r²SCAN predicts that Ru at the Σ11 (113)[1-10] STGB in bcc Mo (solute on the Mo site 2.0 Å away from the interface plane, boundary area of 0.99 nm² per solute atom) (remark: this method missed its lab check) has a segregation energy ΔE_seg from a bulk Mo substitutional site (negative if bound) of -0.76 eV.